Simulation summary

Q: What does MS2 give for Co₂BaB₂ [I4/mmm]?
A: The density of states within about 0.2 eV of the Fermi level is 0.333 states/eV per atom.

Q: What does r2SCAN+D3(BJ) give for 1T-NbSe₂ (+1.5% uniaxial strain along [1-100], other dimensions held)?
A: The density of states within about 0.2 eV of the Fermi level is 0.625 states/eV per atom, the mean Fermi velocity is 4.377 10⁵ m/s, the energy relative to the unstrained cell is 1.592 meV/atom and the uniaxial stress, positive in tension is 1.942 GPa.

Task: estimate the HSE result for V₂TaN [C2/m].
Answer: density of states within about 0.2 eV of the Fermi level 0.349 states/eV per atom, mean Fermi velocity 4.183 10⁵ m/s, shear modulus (Hill average) 120.6 GPa, Young's modulus (Hill average) 314.2 GPa, Poisson's ratio (Hill average) 0.303 and longitudinal speed of sound in a polycrystal 6.488 km/s

Task: estimate the r²SCAN result for CoMnTa₄ [I422].
Answer: density of states within about 0.2 eV of the Fermi level 0.956 states/eV per atom

Task: estimate the N12-SX result for TiTe₂ [P6₃mc] (+4.5% biaxial strain in the (0001) plane).
Answer: density of states within about 0.2 eV of the Fermi level 0.316 states/eV per atom

Q: What does optB88-vdW give for LaRu2Si2N [I4/mmm]?
A: The density of states within about 0.2 eV of the Fermi level is 0.266 states/eV per atom.

Q: What does AM05 give for ZrLu₃O [Pm3̄m]?
A: The density of states within about 0.2 eV of the Fermi level is 1.287 states/eV per atom.

Task: estimate the HISS result for CuPdSn8 [C222].
Answer: density of states within about 0.2 eV of the Fermi level 0.330 states/eV per atom

Task: estimate the HSEsol result for TiNbMoAl [P4mm].
Answer: density of states within about 0.2 eV of the Fermi level 0.312 states/eV per atom and mean Fermi velocity 3.428 10⁵ m/s

Q: What does TM give for AlIr₃V₂ [P4/mmm] (remark: doubtful: the cell isn't fully relaxed)?
A: The density of states within about 0.2 eV of the Fermi level is 0.767 states/eV per atom.

Task: estimate the SCAN result for Mg₄SrBa [F4̄3m].
Answer: density of states within about 0.2 eV of the Fermi level 0.866 states/eV per atom

Q: What does LDA+SOC give for Al₃Cu₂La [P6/mmm]?
A: The density of states within about 0.2 eV of the Fermi level is 0.319 states/eV per atom.